Simulation summary

* InSiTe$_3$ in R-3: hybrid DFT (HSE06) theoretical smallest valence-to-conduction band separation at the same k-point 1.44 eV, mass density 5.12 g/cm^3